Calculated properties

Within LAK on r²SCAN geometries, an O atom (bonded to 3 In; to 4 In without the defect; 2.69 Å from the defect) at an O vacancy holding one H (charge -1; as H on metal; the missing O was bonded to 3 In; nearest metals In at 1.8 Å, In at 2.0 Å, In at 3.0 Å, In at 3.5 Å and Zn at 3.5 Å) in a-InZnO (In:Zn = 2:1) (remark: such values missed their lab check; a learned potential made the glass; it may ionize in a larger cell; metals trap two of the electrons, and in HSE06 such forms are almost never as stable as charge +1; includes a lasting rearrangement of the glass; the sign means little, as η is near 1) is found to have a ¹⁷O quadrupolar coupling constant C_Q of -5.17 MHz.
An O atom (bonded to 4 In; 3.85 Å from the defect) at an O vacancy holding one H (charge -1; as H on metal; the missing O was bonded to 4 In; nearest metals In at 1.9 Å, In at 2.2 Å, In at 2.4 Å, In at 2.4 Å and In at 3.4 Å) in amorphous form of In2O3 was studied in HSE06 on r²SCAN geometries (remark: such values missed their lab check; a learned potential made the glass; it may ionize in a larger cell; metals trap two of the electrons, and in HSE06 such forms are almost never as stable as charge +1; includes a lasting rearrangement of the glass), where its ¹⁷O quadrupolar coupling constant C_Q equals 3.34 MHz.
An O atom (bonded to 2 In and 1 Zn at 1.93 to 2.14 Å) in amorphous In-Ga-Zn oxide (In:Ga:Zn = 2:1:3) (defect-free, quenched sample 3) was studied in HSE06 on r²SCAN geometries (remark: such values missed their lab check; a learned potential made the glass), where its ¹⁷O quadrupolar coupling constant C_Q equals 4.71 MHz.
Within HSE06 on r²SCAN geometries, an O atom (bonded to 3 In at 2.04 to 2.12 Å) in a-InZnO (In:Zn = 5:1) (defect-free quenched configuration #3) (remark: such values missed their lab check; a learned potential made the glass) is found to have a ¹⁷O quadrupolar coupling constant C_Q of 5.03 MHz.
An O atom (of a hydroxyl; neighbours Ga at 1.94 Å (which has 4 O), Zn at 2.04 Å (4 O), Zn at 2.10 Å (4 O); H at 0.983 Å; 0.98 Å from the defect) at interstitial H (charge -1; as a hydroxyl; nearest metals Ga at 2.3 Å, Zn at 2.4 Å, Zn at 2.6 Å, Zn at 2.7 Å and Zn at 3.0 Å) in amorphous Ga-Zn oxide (Ga:Zn = 1:2) was studied in LAK on r²SCAN geometries (remark: such values missed their lab check; a learned potential made the glass; metals trap two of the electrons, and in HSE06 such forms are almost never as stable as charge +1; includes a lasting rearrangement of the glass), where its ¹⁷O quadrupolar coupling constant C_Q equals -5.59 MHz and its quadrupole asymmetry parameter η equals 0.35.
An O atom (bonded to 2 Ga and 1 Zn; 1.61 Å from the defect) at interstitial H (charge +1; as a hydroxyl; nearest metals Ga at 2.3 Å, Zn at 2.4 Å, Zn at 2.5 Å, Ga at 2.7 Å and Ga at 2.8 Å) in amorphous Ga-Zn oxide (Ga:Zn = 1:1) was studied in r2SCAN (remark: such values missed their lab check; a learned potential made the glass), where its ¹⁷O quadrupolar coupling constant C_Q equals 2.91 MHz and its quadrupole asymmetry parameter η equals 0.49.
An O atom (bonded to 3 Ga at 1.84 to 1.96 Å) in a-InGaO (In:Ga = 1:2) (defect-free quenched configuration #6) was studied in HSE06 on r²SCAN geometries (remark: such values missed their lab check; a learned potential made the glass), where its ¹⁷O quadrupolar coupling constant C_Q equals 6.25 MHz.
An O atom (bonded to 3 Ga at 1.95 to 2.00 Å) in amorphous In-Ga oxide (In:Ga = 1:5) (defect-free, quenched sample 4) was studied in HSE06 on r²SCAN geometries (remark: such values missed their lab check; a learned potential made the glass), where its ¹⁷O quadrupolar coupling constant C_Q equals 4.10 MHz.